{"formula": "SF4 on θ = 0.25 ML O (fcc hollows, 2×2) on Ir(111)", "case": "coverage 0.98 per nm², reacted: split into SOF2 (with O from the surface, on Ir) and 2 × F (on Ir), 2 S-F bonds opened", "xc": "rev-vdW-DF2", "remark": "not checked against measurements; other products may be lower", "reactive adsorption energy E_ads vs. gas-phase adsorbate (more negative = stronger binding) [eV]": -1.66}
{"formula": "Ta(NMe2)5 adsorbed on amorphous InGaZnO4 with 6.9 OH per nm²", "case": "coverage 0.86 per nm², reacted: TaC10H31N5 (with H from the surface, on Ga and O)", "xc": "rev-vdW-DF2//r2SCAN+rVV10", "remark": "not checked against measurements; one small patch, and a learned potential made the glass; the surface is metastable, as it has a lower form; other products may be lower", "reactive adsorption energy E_ads vs. gas-phase adsorbate (more negative = stronger binding) [eV]": -1.65}
{"formula": "SiH(NMe2)3 adsorbed on bare NiAl(110)", "case": "coverage 1.08 per nm², reacted: split into SiC6H18N3 (on Al and Ni) and H (on Ni), 1 Si-H bond opened", "xc": "vdW-DF2", "remark": "the same calculation in r2SCAN+rVV10 missed its lab check; other products may be lower", "reactive adsorption energy E_ads vs. gas-phase adsorbate (more negative = stronger binding) [eV]": -0.60}
{"formula": "CH2-adsorbed hydroxylated α-Al2O3 (0001) surface, 15.3 bridging OH groups/nm²", "case": "coverage 0.73 per nm², reacted: CH3 (with H from the surface, on O)", "xc": "RPBE-D3//r2SCAN+rVV10", "remark": "not checked against measurements; other products may be lower", "reactive adsorption energy E_ads vs. gas-phase adsorbate (more negative = stronger binding) [eV]": -3.89}
{"formula": "hexafluorobutadiene adsorbed on bare monoclinic HfO2(-111)", "case": "coverage 0.76 per nm², reacted: split into C4F5 (on Hf and O) and F (on Hf), 1 C-F bond opened", "xc": "ωB97M-V//r2SCAN+rVV10", "remark": "not checked against measurements; other products may be lower", "reactive adsorption energy E_ads vs. gas-phase adsorbate (more negative = stronger binding) [eV]": -3.04}
{"formula": "OH on θ-TaN(0001), clean Ta-terminated slab", "case": "coverage 1.12 per nm², reacted: split into O (on Ta) and H (on Ta), 1 O-H bond opened", "xc": "vdW-DF2", "remark": "the same calculation in r2SCAN+rVV10 missed its lab check; the surface is metastable, as it has a lower form; other products may be lower", "reactive adsorption energy E_ads vs. gas-phase adsorbate (more negative = stronger binding) [eV]": -6.88}
{"formula": "hydroxylated monoclinic ZrO2(-111) (4.5 bridging OH per nm²) with adsorbed HCl", "case": "coverage 0.75 per nm², reacted: split into Cl (on Zr) and H (on O), 1 Cl-H bond opened", "xc": "r2SCAN+rVV10", "remark": "not checked against measurements", "reactive adsorption energy E_ads vs. gas-phase adsorbate (more negative = stronger binding) [eV]": -1.82}
{"formula": "Hf(NMe2)4 adsorbed on hydroxylated wurtzite ZnO(10-10), with 3.0 terminal OH, 3.0 bridging OH and 3.0 H2O per nm²", "case": "coverage 0.75 per nm², reacted: HfC8H25N4 (with H from the surface, on O)", "xc": "HSE06-D3//r2SCAN+rVV10", "remark": "not checked against measurements; other products may be lower", "reactive adsorption energy E_ads vs. gas-phase adsorbate (more negative = stronger binding) [eV]": -2.40}
{"formula": "Mo(NtBu)2(NMe2)2 adsorbed on bare W(110)", "case": "coverage 0.67 per nm², reacted: split into MoC10H24N3 (on W) and C2H6N (on W), 1 Mo-N bond opened", "xc": "vdW-DF2", "remark": "the same calculation in r2SCAN+rVV10 missed its lab check; other products may be lower", "reactive adsorption energy E_ads vs. gas-phase adsorbate (more negative = stronger binding) [eV]": -3.12}
{"formula": "SiH2I2/(2×1)-O/Mo(110) with half a monolayer of threefold-site O", "case": "coverage 0.89 per nm², reacted: split into SiH2 (on O) and 2 × I (on Mo), 2 I-Si bonds opened", "xc": "r2SCAN+rVV10", "remark": "not checked against measurements; other products may be lower", "reactive adsorption energy E_ads vs. gas-phase adsorbate (more negative = stronger binding) [eV]": -3.15}
{"formula": "SiH4 adsorbed on bare rutile GeO2(110)", "case": "coverage 0.93 per nm², reacted: split into SiH3 (on O) and H (on Ge), 1 Si-H bond opened", "xc": "ωB97M-V//r2SCAN+rVV10", "remark": "not checked against measurements; depends on the slab's thickness; other products may be lower", "reactive adsorption energy E_ads vs. gas-phase adsorbate (more negative = stronger binding) [eV]": -2.02}
{"formula": "BuSH adsorbed on bare RuO2(110)", "case": "coverage 0.85 per nm², reacted: split into C4H9S (on Ru) and H (on O), 1 S-H bond opened", "xc": "rev-vdW-DF2", "remark": "the same calculation in r2SCAN+rVV10 missed its lab check; other products may be lower", "reactive adsorption energy E_ads vs. gas-phase adsorbate (more negative = stronger binding) [eV]": -2.65}